DFT results

| Compound | System | Functional | Remark | Result |
|---|---|---|---|---|
| a free-standing (110) film of 8 cation layers cut from polar orthorhombic (Pca21) Hf0.5Zr0.5O2 | polar axis c, Hf and Zr in alternate planes, with 3 × (O added as a peroxide) on each face per 37 Å² cell | r2SCAN+rVV10 | not checked against measurements | mean bond length of peroxide O bound to 3 cations (at the face with the lower vacuum level) 2.22 Å; mean Bader charge of peroxide O bound to 3 cations (at the face with the lower vacuum level) -0.78 e |
| isolated slab with 8 metal-atom layers built from bulk ferroelectric Pca21 HfO₂ in the (011) orientation | polar c axis, 3 O adsorbed as peroxide per 37 Å² cell on each surface | r2SCAN+rVV10 | not checked against measurements | mean bond length of peroxide O bound to 3 cations (at the polarization's positive face) 2.23 Å; mean Bader charge of peroxide O bound to 3 cations (at the polarization's positive face) -0.78 e |